- GeW₂O₈ in #13: HSE06 phonon thermal conductivity along a at 300 K from the BTE with HSE06 force constants 8.71 W/(m K), κ_lat along the b axis at 300 K from the phonon Boltzmann equation in HSE06 7.11 W/(m K), HSE06 lattice thermal conductivity κ_lat in the c direction at 300 K from the phonon Boltzmann equation 9.74 W/(m K), thermal-conductivity-weighted median phonon mean free path at 300 K from HSE06 BTE calculations 70.0 nm, directionally averaged lattice thermal conductivity κL of the isotopically pure crystal at 300 K from the HSE06 phonon BTE 8.24 W/(m K), four-phonon scattering fraction for heat-carrying phonons at 300 K (BTE, HSE06) 3.1 %
- CuHg₂AlTe₄ in #31: HSE06 phonon thermal conductivity along a at 300 K from the BTE with HSE06 force constants 1.68 W/(m K), κ_lat along the b axis at 300 K from the phonon Boltzmann equation in HSE06 1.14 W/(m K), HSE06 lattice thermal conductivity κ_lat in the c direction at 300 K from the phonon Boltzmann equation 1.47 W/(m K), thermal-conductivity-weighted median phonon mean free path at 300 K from HSE06 BTE calculations 111.6 nm, directionally averaged lattice thermal conductivity κL of the isotopically pure crystal at 300 K from the HSE06 phonon BTE 1.44 W/(m K), four-phonon scattering fraction for heat-carrying phonons at 300 K (BTE, HSE06) 20.7 %
- BaNb2O6 in Pbam: HSE06 phonon thermal conductivity along a at 300 K from the BTE with HSE06 force constants 6.33 W/(m K), κ_lat along the b axis at 300 K from the phonon Boltzmann equation in HSE06 1.72 W/(m K), HSE06 lattice thermal conductivity κ_lat in the c direction at 300 K from the phonon Boltzmann equation 1.62 W/(m K), thermal-conductivity-weighted median phonon mean free path at 300 K from HSE06 BTE calculations 3.6 nm, directionally averaged lattice thermal conductivity κL of the isotopically pure crystal at 300 K from the HSE06 phonon BTE 3.22 W/(m K), four-phonon scattering fraction for heat-carrying phonons at 300 K (BTE, HSE06) 9.7 %
- Sc₇Au₂Te₂ in #44: HSE06 (remark: without scattering by electrons; metallic, and in good metals electrons carry most of the heat; the lattice part leaves out scattering by electrons, so may be too high) phonon thermal conductivity along a at 300 K from the BTE with HSE06 force constants 1.94 W/(m K), κ_lat along the b axis at 300 K from the phonon Boltzmann equation in HSE06 2.03 W/(m K), HSE06 lattice thermal conductivity κ_lat in the c direction at 300 K from the phonon Boltzmann equation 1.69 W/(m K), directionally averaged lattice thermal conductivity κL of the isotopically pure crystal at 300 K from the HSE06 phonon BTE 1.89 W/(m K), largest eigenvalue of the κl tensor at 300 K (HSE06 + BTE) 2.03 W/(m K)
- CuZn₂GaS₄ in #121: HSE06 phonon thermal conductivity along a at 300 K from the BTE with HSE06 force constants 14.37 W/(m K), κ_lat along the b axis at 300 K from the phonon Boltzmann equation in HSE06 14.37 W/(m K), HSE06 lattice thermal conductivity κ_lat in the c direction at 300 K from the phonon Boltzmann equation 15.50 W/(m K), thermal-conductivity-weighted median phonon mean free path at 300 K from HSE06 BTE calculations 296.0 nm, directionally averaged lattice thermal conductivity κL of the isotopically pure crystal at 300 K from the HSE06 phonon BTE 14.95 W/(m K), four-phonon scattering fraction for heat-carrying phonons at 300 K (BTE, HSE06) 14.7 %
- Sm₃Au₃Bi₄ in #220: HSE06 phonon thermal conductivity along a at 300 K from the BTE with HSE06 force constants 1.29 W/(m K), κ_lat along the b axis at 300 K from the phonon Boltzmann equation in HSE06 1.29 W/(m K), HSE06 lattice thermal conductivity κ_lat in the c direction at 300 K from the phonon Boltzmann equation 1.29 W/(m K), thermal-conductivity-weighted median phonon mean free path at 300 K from HSE06 BTE calculations 40.6 nm, directionally averaged lattice thermal conductivity κL of the isotopically pure crystal at 300 K from the HSE06 phonon BTE 1.36 W/(m K), four-phonon scattering fraction for heat-carrying phonons at 300 K (BTE, HSE06) 4.3 %
- Nd₂MgSnO₆ in #14: HSE06 phonon thermal conductivity along a at 300 K from the BTE with HSE06 force constants 5.10 W/(m K), κ_lat along the b axis at 300 K from the phonon Boltzmann equation in HSE06 4.41 W/(m K), HSE06 lattice thermal conductivity κ_lat in the c direction at 300 K from the phonon Boltzmann equation 4.85 W/(m K), thermal-conductivity-weighted median phonon mean free path at 300 K from HSE06 BTE calculations 62.6 nm, directionally averaged lattice thermal conductivity κL of the isotopically pure crystal at 300 K from the HSE06 phonon BTE 4.81 W/(m K), four-phonon scattering fraction for heat-carrying phonons at 300 K (BTE, HSE06) 6.5 %
- Gd₂AsO₅ in #85: HSE06 (remark: without scattering by spins) phonon thermal conductivity along a at 300 K from the BTE with HSE06 force constants 3.84 W/(m K), κ_lat along the b axis at 300 K from the phonon Boltzmann equation in HSE06 3.84 W/(m K), HSE06 lattice thermal conductivity κ_lat in the c direction at 300 K from the phonon Boltzmann equation 4.54 W/(m K), directionally averaged lattice thermal conductivity κL of the isotopically pure crystal at 300 K from the HSE06 phonon BTE 4.10 W/(m K), largest eigenvalue of the κl tensor at 300 K (HSE06 + BTE) 4.54 W/(m K)
- CuPt-ordered Ga₀.₅Al₀.₅As: HSE06 phonon thermal conductivity along a at 300 K from the BTE with HSE06 force constants 46.44 W/(m K), κ_lat along the b axis at 300 K from the phonon Boltzmann equation in HSE06 46.44 W/(m K), HSE06 lattice thermal conductivity κ_lat in the c direction at 300 K from the phonon Boltzmann equation 39.24 W/(m K), thermal-conductivity-weighted median phonon mean free path at 300 K from HSE06 BTE calculations 211.6 nm, directionally averaged lattice thermal conductivity κL of the isotopically pure crystal at 300 K from the HSE06 phonon BTE 44.87 W/(m K), four-phonon scattering fraction for heat-carrying phonons at 300 K (BTE, HSE06) 10.0 %; vs lab value: Ga0.5Al0.5As (alloy, F-43m): thermal conductivity = 11 W/(m K) (alloy)
- Cu₂HgGeTe₂Se₂ in #5: HSE06 (remark: k-mesh untested) phonon thermal conductivity along a at 300 K from the BTE with HSE06 force constants 1.76 W/(m K), κ_lat along the b axis at 300 K from the phonon Boltzmann equation in HSE06 1.99 W/(m K), HSE06 lattice thermal conductivity κ_lat in the c direction at 300 K from the phonon Boltzmann equation 1.91 W/(m K), directionally averaged lattice thermal conductivity κL of the isotopically pure crystal at 300 K from the HSE06 phonon BTE 1.85 W/(m K), largest eigenvalue of the κl tensor at 300 K (HSE06 + BTE) 1.99 W/(m K)
- Ca₂Ru₃O₈ in #12: HSE06 (remark: without scattering by spins, k-mesh untested) phonon thermal conductivity along a at 300 K from the BTE with HSE06 force constants 8.08 W/(m K), κ_lat along the b axis at 300 K from the phonon Boltzmann equation in HSE06 15.91 W/(m K), HSE06 lattice thermal conductivity κ_lat in the c direction at 300 K from the phonon Boltzmann equation 11.19 W/(m K), directionally averaged lattice thermal conductivity κL of the isotopically pure crystal at 300 K from the HSE06 phonon BTE 11.83 W/(m K), largest eigenvalue of the κl tensor at 300 K (HSE06 + BTE) 15.91 W/(m K)
- double perovskite Sr₂ScTaO₆ in #14: HSE06 phonon thermal conductivity along a at 300 K from the BTE with HSE06 force constants 3.33 W/(m K), κ_lat along the b axis at 300 K from the phonon Boltzmann equation in HSE06 3.60 W/(m K), HSE06 lattice thermal conductivity κ_lat in the c direction at 300 K from the phonon Boltzmann equation 3.41 W/(m K), thermal-conductivity-weighted median phonon mean free path at 300 K from HSE06 BTE calculations 20.9 nm, directionally averaged lattice thermal conductivity κL of the isotopically pure crystal at 300 K from the HSE06 phonon BTE 3.47 W/(m K), four-phonon scattering fraction for heat-carrying phonons at 300 K (BTE, HSE06) 11.0 %
- Ac₂Be₂O₅ in #15: HSE06 phonon thermal conductivity along a at 300 K from the BTE with HSE06 force constants 2.90 W/(m K), κ_lat along the b axis at 300 K from the phonon Boltzmann equation in HSE06 2.47 W/(m K), HSE06 lattice thermal conductivity κ_lat in the c direction at 300 K from the phonon Boltzmann equation 2.70 W/(m K), thermal-conductivity-weighted median phonon mean free path at 300 K from HSE06 BTE calculations 3.8 nm, directionally averaged lattice thermal conductivity κL of the isotopically pure crystal at 300 K from the HSE06 phonon BTE 2.69 W/(m K), four-phonon scattering fraction for heat-carrying phonons at 300 K (BTE, HSE06) 15.4 %
- Y₂ZrO₅ in #62: HSE06 phonon thermal conductivity along a at 300 K from the BTE with HSE06 force constants 5.46 W/(m K), κ_lat along the b axis at 300 K from the phonon Boltzmann equation in HSE06 7.30 W/(m K), HSE06 lattice thermal conductivity κ_lat in the c direction at 300 K from the phonon Boltzmann equation 6.28 W/(m K), thermal-conductivity-weighted median phonon mean free path at 300 K from HSE06 BTE calculations 33.3 nm, directionally averaged lattice thermal conductivity κL of the isotopically pure crystal at 300 K from the HSE06 phonon BTE 6.38 W/(m K), four-phonon scattering fraction for heat-carrying phonons at 300 K (BTE, HSE06) 4.2 %
- Sr9Sn3N2 in P-3m1: HSE06 (remark: without scattering by electrons or spins, k-mesh untested; metallic, and in good metals electrons carry most of the heat; the lattice part leaves out scattering by electrons, so may be too high) phonon thermal conductivity along a at 300 K from the BTE with HSE06 force constants 1.26 W/(m K), κ_lat along the b axis at 300 K from the phonon Boltzmann equation in HSE06 1.26 W/(m K), HSE06 lattice thermal conductivity κ_lat in the c direction at 300 K from the phonon Boltzmann equation 1.08 W/(m K), directionally averaged lattice thermal conductivity κL of the isotopically pure crystal at 300 K from the HSE06 phonon BTE 1.20 W/(m K), largest eigenvalue of the κl tensor at 300 K (HSE06 + BTE) 1.26 W/(m K)
- MgVO₃ in #63: HSE06 (remark: without scattering by spins) phonon thermal conductivity along a at 300 K from the BTE with HSE06 force constants 16.67 W/(m K), κ_lat along the b axis at 300 K from the phonon Boltzmann equation in HSE06 13.22 W/(m K), HSE06 lattice thermal conductivity κ_lat in the c direction at 300 K from the phonon Boltzmann equation 16.93 W/(m K), directionally averaged lattice thermal conductivity κL of the isotopically pure crystal at 300 K from the HSE06 phonon BTE 15.71 W/(m K), largest eigenvalue of the κl tensor at 300 K (HSE06 + BTE) 16.93 W/(m K)